formula; case; theory; remark; result
amorphous InGaZnO4; "O atom (bonded to 1 Ga and 2 Zn; 3.22 Å from the defect) at an O vacancy holding two H (charge 0; as two H on metals; the missing O was bonded to 2 In, 1 Ga and 1 Zn; nearest metals Ga at 2.1 Å, In at 2.2 Å, Zn at 2.3 Å, In at 2.5 Å and Zn at 3.2 Å)"; r2SCAN; "such values missed their lab check; a learned potential made the glass"; "C_Q (e²qQ/h) of ¹⁷O 4.93 MHz; electric field gradient asymmetry parameter 0.75"
a-In–Ga–Zn–O with cation ratio In:Ga:Zn = 1:3:2; O atom (bonded to 2 In and 2 Ga at 1.96 to 2.33 Å), defect-free, quenched sample 1; LAK on r²SCAN geometries; "such values missed their lab check; a learned potential made the glass"; C_Q (e²qQ/h) of ¹⁷O 2.49 MHz